| crystal | system | theory | remark | ω_harm (lowest mode of the band) [cm⁻¹] | ν̃_harm of the band's highest-wavenumber component [cm⁻¹] | ω_harm for an E-field along the surface normal [cm⁻¹] | band position (harmonic, electric vector parallel to the surface) [cm⁻¹] |
|---|---|---|---|---|---|---|---|
| SiO2(101) (α-cristobalite, 4.9 single silanols/nm²) | band of the Si-O stretch of OH bonded to Si (mixed with the bend of OH bonded to Si; motion of the slab's own bonds; the lower in wavenumber of 2 such; 2 modes per cell) at the reacting site before the step O-SiMe3* + SiH(NMe2)3 → O-SiH(NMe2)2* + SiMe3(NMe2) (earlier: SiMe3(NMe2) binds at O-H and loses NMe2 as HNMe2), 1.6 nm² supercell | r2SCAN+rVV10 | such values missed their lab check in r2SCAN+rVV10 | 892 | 910 | 907 | 897 |